DFT results

Nb3MoMn8 (P1) | r2SCAN | net magnetic moment μ 0.00 Bohr magnetons per atom
TlTiVCl6 (C2/c) | r2SCAN+U+rVV10 | net magnetic moment μ 0.00 Bohr magnetons per atom
NaGeOsO5 (C2/c) | r2SCAN | net magnetic moment μ 0.00 Bohr magnetons per atom
Ca3Fe4Ge4 (I-43m) | r2SCAN | net magnetic moment μ 0.00 Bohr magnetons per atom
CrZr3S8 (R-3m) | r2SCAN+rVV10 | net magnetic moment μ 0.00 Bohr magnetons per atom
V5Ru6Zn (Immm) | r2SCAN | net magnetic moment μ 0.17 Bohr magnetons per atom
SrCuMg30O32 (P4/mmm) | r2SCAN+U | net magnetic moment μ 0.02 Bohr magnetons per atom
Na4CuTeO6 (C2/c) | r2SCAN | net magnetic moment μ 0.08 Bohr magnetons per atom
SrVSeO6 (P-31c) | r2SCAN | net magnetic moment μ 0.00 Bohr magnetons per atom
NaCoVSe3 (P2_1/m) | r2SCAN | net magnetic moment μ 0.12 Bohr magnetons per atom
Sc4NbCo5 (P4/mmm) | r2SCAN | net magnetic moment μ 0.00 Bohr magnetons per atom
VS2I2 (P-1) | r2SCAN+rVV10 | net magnetic moment μ 0.00 Bohr magnetons per atom
CsPuWO6 (Imma) | r2SCAN | net magnetic moment μ 0.00 Bohr magnetons per atom
CuHgH2F6 (P2_1/c) | r2SCAN | net magnetic moment μ 0.00 Bohr magnetons per atom
K2AcPuTe4 (P2/m) | r2SCAN+rVV10 | net magnetic moment μ 0.00 Bohr magnetons per atom
Cs2Mg3VF12 (C2/m) | r2SCAN+U | net magnetic moment μ 0.06 Bohr magnetons per atom
CaLaGa (P6_3/mmc) | r2SCAN | net magnetic moment μ 0.00 Bohr magnetons per atom
pyrochlore Bi2Ir2O7 | r2SCAN | net magnetic moment μ 0.00 Bohr magnetons per atom
Ruddlesden-Popper K3Cu2F7 | r2SCAN | net magnetic moment μ 0.00 Bohr magnetons per atom
Fe7Ga (I4/mmm) | r2SCAN | net magnetic moment μ 2.23 Bohr magnetons per atom
Ce4Si2O7Se3 (I4_1/amd) | r2SCAN | net magnetic moment μ 0.00 Bohr magnetons per atom
YSc2Te (Cmcm) | r2SCAN+rVV10 | net magnetic moment μ 0.23 Bohr magnetons per atom
Sr3Sn2 (P4/mbm) | r2SCAN | net magnetic moment μ 0.12 Bohr magnetons per atom
AlTi2VO6 (P1) | r2SCAN+U | net magnetic moment μ 0.00 Bohr magnetons per atom
La2MnIr4As3 (P-4m2) | r2SCAN | net magnetic moment μ 0.00 Bohr magnetons per atom
BaMnO2Cl (Cmcm) | r2SCAN+U | net magnetic moment μ 0.00 Bohr magnetons per atom
LaMnGaO5 (Pbam) | r2SCAN+U | net magnetic moment μ 0.00 Bohr magnetons per atom
SrY3Fe4O12 (Pm) | r2SCAN+U | net magnetic moment μ 0.00 Bohr magnetons per atom
CePuVN4 (P-1) | r2SCAN | net magnetic moment μ 0.69 Bohr magnetons per atom
Tl3Mn2CrS6 (C2/m) | r2SCAN | net magnetic moment μ 0.92 Bohr magnetons per atom
Am2OI3 (C2/m) | r2SCAN+rVV10 | net magnetic moment μ 2.17 Bohr magnetons per atom
TiNiIn (P-62m) | r2SCAN | net magnetic moment μ 0.21 Bohr magnetons per atom